First-principles data

r2SCAN gives a neutral Si self-interstitial in Si5C (No. 10) (supercell of 24 atoms) a DOS near EF (about ±0.4 eV) of 0.080 states/eV per atom.
PBEsol gives a neutral Ga self-interstitial in BaZnGa (No. 187) (supercell of 24 atoms) a DOS near EF (about ±0.4 eV) of 0.760 states/eV per atom.
PBEsol gives a Pt-on-Fe substitution in D019 Fe3Ga (No. 194) (doped with 8.33% platinum) a DOS near EF (about ±0.4 eV) of 0.755 states/eV per atom, a spin polarisation near the Fermi level of -20.50 %, a net magnetic moment of the simulation cell (spin only) of 24.56 Bohr magnetons and a largest atomic spin magnetic moment of 2.334 Bohr magnetons.
EV93 predicts that ZrCu7Al5 (No. 5) has a DOS near EF (about ±0.4 eV) of 0.293 states/eV per atom.
r2SCAN+D3(BJ)-ATM gives La2AgCu3As4 (No. 115) a DOS near EF (about ±0.4 eV) of 0.186 states/eV per atom.
MS1 predicts that Ga2Al2PSb3 (No. 8) has a DOS near EF (about ±0.4 eV) of 0.046 states/eV per atom.
r2SCAN+SOC predicts that a Zr-on-Nb substitution in NbSi2 (No. 151) (sublattice concentration 1/9) has a DOS near EF (about ±0.4 eV) of 0.286 states/eV per atom.
OFR2 gives a neutral La-on-Ca antisite (next to 12 Ca) in Ca3La2 (R-3m) (35-atom cell) a DOS near EF (about ±0.4 eV) of 1.428 states/eV per atom.
revTPSS gives RhPtSi (No. 216) a DOS near EF (about ±0.4 eV) of 0.325 states/eV per atom.
PBEsol gives a Nb-on-Ti substitution in Ti4Co7Ge6 (No. 229) (sublattice concentration 1/8) a DOS near EF (about ±0.4 eV) of 0.806 states/eV per atom.
vdW-DF2 gives a K-on-Ba substitution (3-fold site) in Ba4O3 (No. 166) (sublattice concentration 1/16) a DOS near EF (about ±0.4 eV) of 0.421 states/eV per atom.
PBEsol gives a neutral Ga vacancy (site 1 of 3) in Ca2Pt3CuGa4 (P-4m2) (30-atom cell) a DOS near EF (about ±0.4 eV) of 0.466 states/eV per atom.